First-principles data

| Formula | Symmetry | Method | Result |
|---|---|---|---|
| hexagonal CaCdSn | P-62m, #189 | WC | density of states within about 0.2 eV of the Fermi level 0.140 states/eV per atom |
| Zr2Ag | I4/mmm | AM05 | calculated band gap 0.0 eV |